Calculated properties

* NiNa4TeO6 (P-1, no. 2), neutral vacancy on the O sublattice (VO) (site 3 of 6), 48-atom cell: DFT (PBEsol) net spin moment of the cell 8 μB, largest spin moment on one atom 1.544 μB
* ZnTe (F-43m), Rh substituting for Zn, 1 in 16: rMS-RPBEl net spin moment of the cell 3.003 μB, largest spin moment on one atom 1.480 μB
* Li4OsH6 (R-3c), Re substituting for Os, 1 in 4: r²SCAN+SOC (remark: doubtful) net spin moment of the cell 0.482 μB, largest spin moment on one atom 0.420 μB, largest orbital moment on one atom, in size 0.539 μB
* chalcopyrite InCuS2 (I-42d, no. 122), Zr-for-In substitution (ZrIn), 1 in 8: r²SCAN+D3(BJ)-ATM net spin moment of the cell 0.926 μB, largest spin moment on one atom 0.434 μB
* Ta3Nb4N7 (P3m1), Bi substituting for Ta (site 3 of 3), 16.7% Bi: DFT (PBEsol) (remark: doubtful) net spin moment of the cell 0.149 μB, largest spin moment on one atom 0.024 μB
* WMnO4 (P2/c, no. 13), neutral vacancy on the W sublattice (VW), 24-atom cell: DFT (PBEsol) net spin moment of the cell 14 μB, largest spin moment on one atom 3.539 μB
* AlGa4In3N8 (P3m1, no. 156), neutral vacancy on the In sublattice (VIn) (site 1 of 3), 48-atom cell: r2SCAN meta-GGA net spin moment of the cell 2.984 μB, largest spin moment on one atom 0.627 μB
* Al2S2ClBr (Cm, no. 8), N-for-S substitution (NS) (site 2 of 2), 1 in 12: r²SCAN+D3(BJ) net spin moment of the cell 1 μB, largest spin moment on one atom 0.606 μB
* stannite Cu2HgGeS4 (I-42m), V substituting for Hg, 1 in 5: SOGGA net spin moment of the cell 2.927 μB, largest spin moment on one atom 2.297 μB
* Ba6Ni5O15 (R32), Au substituting for Ni (site 2 of 3), 1 in 5: r2SCAN meta-GGA net spin moment of the cell 3.001 μB, largest spin moment on one atom 1.607 μB
* B3PAsSb (Cm, no. 8), neutral vacancy on the Sb sublattice (VSb), 36-atom cell: HLE16 net spin moment of the cell 0.997 μB, largest spin moment on one atom 0.440 μB
* YbMnSb2 (P4/nmm), Cd substituting for Sb (8-fold site), 1 in 16: MS1 (remark: doubtful; 4f moments left out) net spin moment of the cell 0.464 μB, largest spin moment on one atom 4.042 μB
* CaBaAs2 (P-6m2, no. 187), Ge-for-As substitution (GeAs), 1 in 16: r2SCAN meta-GGA (remark: doubtful: the moment doesn't fit the electron count, so bands are partly filled on this k-mesh) net spin moment of the cell 1.108 μB, largest spin moment on one atom 0.231 μB
* AgMg2F5 (Cmcm, no. 63), O-for-F substitution (OF) (site 3 of 3), 1 in 30: r²SCAN+rVV10 net spin moment of the cell 1 μB, largest spin moment on one atom 0.379 μB
* titanite-type CaGe2O5 (C2/c, no. 15), vanadium-for-Ge substitution (6-fold site), 1 in 8: DFT-LDA net spin moment of the cell 1 μB, largest spin moment on one atom 1.060 μB
* YNaP2O7 (P21, no. 4), Ge-for-P substitution (GeP) (site 1 of 2), 1 in 8: vdW-DF-cx net spin moment of the cell 1 μB, largest spin moment on one atom 0.565 μB
* Ga2S2Te (I41md, no. 109), Ti-for-Ga substitution (TiGa), 1 in 12: r²SCAN+D3(BJ) net spin moment of the cell 1 μB, largest spin moment on one atom 0.806 μB
* Cs2TeCl4I2 (I4/mmm, no. 139), neutral vacancy on the Cl sublattice (VCl), 36-atom cell: DFT (PBEsol) net spin moment of the cell 1 μB, largest spin moment on one atom 0.328 μB
* ilmenite-type ZnSiO3 (R-3, no. 148), In-for-Si substitution (InSi), 1 in 8: DFT-LDA (remark: doubtful: the moment doesn't fit the electron count, so bands are partly filled on this k-mesh) net spin moment of the cell 0.663 μB, largest spin moment on one atom 0.042 μB
* AlLaB2O6 (R-3, no. 148), Ca-for-La substitution (CaLa), 1 in 4: r²SCAN+D3(BJ) net spin moment of the cell 1 μB, largest spin moment on one atom 0.048 μB
* NiO (Fm-3m), Au substituting for Ni, 12.5% Au: WC (remark: not the ground state; doubtful: the moment doesn't fit the electron count, so bands are partly filled on this k-mesh) net spin moment of the cell 11.24 μB, largest spin moment on one atom 1.512 μB
* Fe2P2O7 (C2/m, no. 12), neutral vacancy on the O sublattice (VO) (site 3 of 3), 33-atom cell: mBEEF net spin moment of the cell 24 μB, largest spin moment on one atom 3.691 μB
* Bi3Te2S (P-3m1, no. 164), Cr-for-Bi substitution (CrBi) (next to 3 Bi), 1 in 18: MS0 (remark: doubtful: the moment doesn't fit the electron count, so bands are partly filled on this k-mesh) net spin moment of the cell 3.231 μB, largest spin moment on one atom 3.699 μB
* delafossite ScCuO2 (R-3m), Cr substituting for Sc, 1 in 7: TM net spin moment of the cell 3 μB, largest spin moment on one atom 2.787 μB
* Ga5Co4Rh (P4/mmm, no. 123), neutral vacancy on the Co sublattice (VCo) (next to 6 Co and 8 Ga), 40-atom cell: r²SCAN+rVV10 (remark: doubtful) net spin moment of the cell 7.178 μB
* K2SCl6 (Fm-3m), neutral Cl-on-S antisite, 36-atom cell: MS-PBEl net spin moment of the cell 0.999 μB, largest spin moment on one atom 0.302 μB
* V4HfTiO10 (Amm2), N substituting for O (next to 1 Hf and 2 V), 1 in 30: AK13 net spin moment of the cell 23 μB, largest spin moment on one atom 1.933 μB
* WK2O3S (P-1, no. 2), Ta-for-W substitution (TaW), 1 in 4: TASK net spin moment of the cell 1 μB, largest spin moment on one atom 0.374 μB
* FeTlNa2O4 (P2/m, no. 10), Hf-for-Tl substitution (HfTl), 1 in 4: optPBE-vdW (remark: doubtful) net spin moment of the cell 0.002 μB, largest spin moment on one atom 3.818 μB
* Nb2TiMgO8 (C2, no. 5), Ge-for-Nb substitution (GeNb) (8-fold site), 1 in 4: LDA+U net spin moment of the cell 0.998 μB, largest spin moment on one atom 0.165 μB
* 1T-VS2 (P-3m1), W substituting for V, 1 in 9: HISS net spin moment of the cell 10.26 μB, largest spin moment on one atom 1.567 μB
* fergusonite NbGdO4, N-for-O substitution (NO) (3-fold site), 1 in 16: DFT (PBEsol) (remark: doubtful: the run may have ended in a false, metastable or unconverged electronic or spin state) net spin moment of the cell 29 μB